Simulation summary

1. amorphous phase of In-Ga-Zn-O with 2:2:1 cation stoichiometry, Zn atom (with a share of the trapped electrons; neighbours O at 1.92, 1.96 and 2.33 Å; nearest metal In at 2.61 Å; 2.41 Å from the defect) at interstitial H (charge -1; as a hydroxyl; nearest metals Zn at 2.4 Å, In at 2.7 Å, In at 2.8 Å, Ga at 2.9 Å and In at 3.1 Å): r2SCAN meta-GGA (remark: not checked against measurements; a learned potential made the glass; metals trap two of the electrons, and in HSE06 such forms are almost never as stable as charge +1; without the cell's charged background, about 0.2 eV higher per unit of positive charge; with the core hole its sign may differ) initial-state Zn 1s core-level binding energy shift relative to the Zn average in the defect-free film 0.42 eV, defect-induced initial-state shift in the Zn 1s binding energy of the same atom 0.67 eV
2. polar orthorhombic Hf0.5Zr0.5O2 with Ce substituting for 6.25% of the cations, (111) thin film, in-plane biaxial strain -1%, one Hf15Zr15Ce2O64 quasirandom supercell, homogeneous ferroelectric switching along the polar/spacer layer-exchange path: r2SCAN meta-GGA (remark: not checked against measurements) energy of the switched state relative to the initial state, with the dopant sites unchanged -0.7 meV per formula unit, half of the polarisation reversal 2P_s along the c-axis 50.8 μC cm⁻²
3. clean Ru(0001), ordered monolayer of the sulfonic acid C18H38O3S (R-SO3H → RSO3* + ½ H2, R = octadecyl), molecular coverage 4.54 nm⁻², 2 per periodic cell: rev-vdW-DF2 (remark: this kind of calculation missed its lab check; such tilts were far too large) average cant angle of the tails, measured from the surface normal 39.5 degrees
4. a 4-atom Au cluster on Ag(111), lowest form found, unreacted with the surface: DFT (PBEsol) (remark: the same calculation in r2SCAN+rVV10 missed its lab check; a larger cell may hold a lower, longer shape) average adatom–adatom binding energy per atom of the cluster, isolated-adatom reference (positive = attractive) 0.23 eV, adatom detachment energy (one atom, final state an isolated adatom) 0.37 eV, energy per metal atom referenced to the bulk phase of the metal 0.52 eV, cohesive energy per atom of the adsorbed cluster, including its bonding to the surface, vs. free atoms (positive = bound) 3.21 eV, energy required to break up into separate 2- and 2-atom clusters on the surface 0.60 eV
5. hexagonal La2O3 with a bare (0001) surface, O atom (in C2H3O2; bonded to C, and to 2 La of the surface; one of 2 alike) of reacted acetic acid (split into C2H3O2 (on La) and H (on O)), at a coverage of 0.83/nm²: r²SCAN on r²SCAN+rVV10 geometries (remark: other products may be lower) atoms-in-molecules (AIM) charge on O in the ground state -1.29 e
6. Si(100)-(2×1) with two F atoms per dimer, one at each end, N atom (bonded to 2 C, and to Si of the surface) of intact adsorbed pyridine, at a coverage of 0.85/nm²: r²SCAN ΔSCF on r²SCAN+rVV10 geometries (remark: not checked against measurements; at best metastable, as a reacted form is lower) initial-state part of the N 1s shift (relative to N bonded to 2 C in gaseous pyridine) 4.29 eV
7. (0001)-oriented β-Si3N4 with surface concentrations of 6.0 × 10¹⁴ NH2/cm² and 6.0 × 10¹⁴ NH/cm², adsorbed product of the step N-H* + Zr(NMe2)4 → N-Zr(NMe2)3* + HNMe2, at a coverage of 0.67/nm²: r²SCAN on r²SCAN+rVV10 geometries (remark: the product may have lower forms) vacuum level with the adsorbate relative to that of the adsorbate-free surface 0.60 eV
8. the gas-phase dissociation HfCl3(NH2) → HfCl2(NH2) + Cl: PBE0-D3(BJ)//ωB97X-D3(BJ) (remark: not checked against measurements) ΔE_diss(0 K) 5.22 eV
9. bare Ge(100), with buckled dimers (p(2×2)), surface Ge atom (bonded to 3 Ge, and to O of the adsorbate; 3.3 Å below the adsorbate-free surface's top heavy atom) beside reacted O2 (split into 2 × O (on Ge)), coverage 0.78 per nm²: HSE06 ΔSCF on r²SCAN+rVV10 geometries (remark: a 3p hole stands in for the 3d one; other products may be lower) BE(Ge 3d5/2) relative to E_vac of the surface prior to adsorption (single-line experimental calibration) 34.33 eV, Ge 3d5/2 CLS relative to the substrate component 0.51 eV
10. gas-phase dissociation Hf(OiPr)4 → Hf(OiPr)3 + OiPr: B2GP-PLYP-D3(BJ)//ωB97X-D3(BJ) (remark: not checked against measurements) ΔE_diss(0 K) 5.29 eV
11. loss of one H atom from adsorbed HCN to the Al/Sc-terminated Al3Sc(111) surface, leaving CN* and H*: harmonic transition-state theory on RPBE//rev-vdW-DF2 (remark: the surface itself rearranges) log10 of the reverse rate constant in s⁻¹ at 300 °C, per site at unit coverages 5.7
12. clean Si(001)-2×1, reaction PH3(g) → PH2* + H* (dissociative adsorption; PH2 goes to the Si atom and H to the P atom) at the two atoms of one dimer (bare Si and bare P), 2.36 nm² cell: r²SCAN+rVV10 zero-point correction to ETS, with the separated reactants as the zero of energy 0.00 eV, zero-point vibrational energy (ZPVE) correction to the reaction energy of the product relative to the separated reactants 0.07 eV